r²SCAN predicts that CrCo5P [P4/mmm] has a magnetic moment at the Cr site of -2.25 μB and a magnetic moment at the P site of -0.04 μB.

r²SCAN gives MoAm6O12 [R-3] a magnetic moment at the Am site of 5.27 μB and a magnetic moment at the Mo site of 0.34 μB.

r2SCAN+rVV10 predicts that Ba2RuRhSi2 [P-4m2] has a magnetic moment at the Ba site of 0.07 μB.

r²SCAN predicts that NpLa3O4Cl4 [P4mm] has a magnetic moment at the Np site of 3.40 μB.

r²SCAN gives Rh12CoFe3 [P4/mmm] a magnetic moment at the Co site of 2.31 μB.

r²SCAN predicts that Fe10HfLa [Pmmm] has a magnetic moment at the La site of -0.31 μB and a magnetic moment at the Hf site of -0.53 μB.

r2SCAN+rVV10 gives UAgYS4 [Imma] a magnetic moment at the U site of 1.90 μB.

r2SCAN+U predicts that K2PuF7 [C2/c] has a magnetic moment at the Pu site of 2.74 μB.

r²SCAN predicts that InCu2Zr2 [P4_2/mnm] has a magnetic moment at the Cu site of 0.06 μB.

r2SCAN+U gives PuLiCsCl5 [C2/c] a magnetic moment at the Pu site of 4.72 μB.

r2SCAN+rVV10 predicts that Cs2LiCmCl6 [Fm-3m] has a site-projected magnetic moment of curium of 6.65 μB.

r²SCAN gives Rh2ZrIn [Fm-3m] a magnetic moment at the Rh site of 0.20 μB.

r²SCAN predicts that Pd3FeSc4 [P4/mmm] has a magnetic moment at the Fe site of 2.27 μB.

r2SCAN+rVV10 predicts that Cs2CrS3 [Cmce] has a magnetic moment at the Cr site of 1.80 μB.

r²SCAN predicts that PuRbCsO3 [C2/c] has a magnetic moment at the Pu site of 3.33 μB.

r²SCAN predicts that MgNaRb2F6 [Fm-3m] has a magnetic moment at the F site of 0.16 μB.